disilicon dinitride oxide (space group Cmc21), H_N defect, with the pure elements as reservoirs
functional: rev-vdW-DF2 with HSE06 band edges
remark: not checked against measurements
energy of defect formation with the Fermi level at the gap centre: 4.66 eV
thermodynamically stable charge state at E_F = E_VBM + E_g/2: 0.00 e

SiO2 in the amorphous state, reaction Si-O + HCl → Si-Cl + H-O of one molecule with one Si-O bond, at one 1.62 Å bond picked as typical, with the attacked Si bonded to 4 O, and the leaving O to 2 Si at an angle of 140° to the bond, in the product
functional: r2SCAN+rVV10
remark: a learned potential made the glass; the attacked bond doesn't fully break
Bader charge on the attacked Si atom: 3.20 e
Bader charge on the leaving O atom: -1.50 e
QTAIM charge of the molecule's Cl atom: -0.75 e
Bader charge on the transferred H atom: 0.68 e

amorphous Al2O3 with 7.2 OH/nm², Mo(CO)6 adsorbed on a full inhibitor layer of methanethiol (bound by MeSH + OH* → CH3S* + H2O; 4.5 per nm²), less one molecule per cell,, 1.11 nm² cell, gas at 10 Pa
functional: transition-state theory on HSE06-D3(BJ)//r2SCAN+rVV10
remark: not checked against measurements; one patch of a glass that a learned potential made; the slab has a lower form; with estimated vibrations
base-10 logarithm of the equilibrium fractional coverage of the intact adsorbate at 250 °C, without reactions: -5.3

InGaZnO4 in the amorphous state, O atom (bonded to 4 Zn; 2.85 Å from the defect) at an O vacancy holding one H (charge -1; as H on metal; the missing O was bonded to 1 Ga and 2 Zn; nearest metals Zn at 1.9 Å, Ga at 2.0 Å, Zn at 2.1 Å, Ga at 2.6 Å and Zn at 2.9 Å)
functional: DFT-r2SCAN
remark: such values missed their lab check; a learned potential made the glass; metals trap two of the electrons, and in HSE06 such forms are almost never as stable as charge +1; includes a lasting rearrangement of the glass
C_Q(¹⁷O): -1.84 MHz
EFG asymmetry parameter η: 0.43

Rh_3/1T-HfS2 (monolayer), lowest form found, including any reaction with the surface
functional: DFT-PBEsol
remark: the same calculation in r2SCAN+rVV10 missed its lab check; it reacts with the surface, and a lower structure may well be missing
binding energy per atom relative to isolated adatoms (positive = bound): 0.61 eV
formation energy per atom with respect to bulk metal: 0.61 eV
cohesive energy per atom of the adsorbed cluster, including its bonding to the surface, vs. free atoms (positive = bound): 6.07 eV

CHOH* → HCO* + H* on the Si-terminated TaSi2(10-12) surface
functional: r2SCAN+rVV10//rev-vdW-DF2
remark: not checked against measurements; the surface itself rearranges
ΔE_r (each adsorbed species calculated separately): -0.67 eV

wurtzite AlN with Ca on 16.7% of the cation sites and Hf on 16.7% of the cation sites, (0001) film at -3% biaxial strain, one quasi-random Al32Ca8Hf8N48 cell, single domain
functional: r2SCAN+rVV10
remark: not checked against measurements
elastic tensor component C11: 291 GPa
elastic tensor component C12: 145 GPa
elastic tensor component C13: 125 GPa
elastic tensor component C33: 289 GPa
elastic tensor component C44: 62 GPa

Ag substituting for one Si atom at a depth of 5.1 Å in Si-terminated PtSi(011), axes b < a < c
functional: r2SCAN+rVV10 on rescaled rev-vdW-DF2 geometries
remark: the same calculation in rev-vdW-DF2 missed its lab check on pure metals
Ag_Si defect formation energy with chemical potentials from solid Ag and solid Si: 1.20 eV